Compound & Case & Method & Remark & Energy difference between final and initial states, E_f − Ei [eV] \\
\hline
a Ga dangling bond (backed by three N) near the interface of SiO2 on the polar faces of GaN & 0.7 Å into the GaN from interface 1, the Ga face, (0001), of GaN against SiO2, total charge 0, reaction: Ga-H → bare Ga + H on a nearby anion & RPBE & one path at one site in one model; not checked against measurements & 1.75 \\
V_O near the interface of orthorhombic Hf0.5Zr0.5O2 with its (100) face on amorphous Al2O3 & 5.9 Å into the orthorhombic Hf0.5Zr0.5O2 from interface 1, total charge 0, reaction: among the atoms of the O vacancy + H2, a step that breaks Zr-H and Hf-H and forms Hf-H & HISS & one path at one site in one model; the start was held apart, and is no minimum; not checked against measurements & -0.89 \\
near-interface Si dangling bond with two O and one Si back-bonds at SiO2 on Si(111) & 1.4 Å into the amorphous SiO2 from interface 1, total charge 0, reaction: Si-H → H in one of that atom's back bonds & HISS & one path at one site in one model; the bonds that change differ from those named; the same calculation in HSE06 missed its lab check & 2.13 \\
O vacancy near the SiO2 interface on the polar faces of 4H-SiC (model 3) & 0.7 Å into the amorphous SiO2 from interface 1, the Si face, (0001), of 4H-SiC against SiO2, total charge 0, reaction: among the atoms of Si-Si + H2, a step that breaks H-H and forms Si-H and Si-H & RPBE & one path at one site in one model; not checked against measurements & -1.46 \\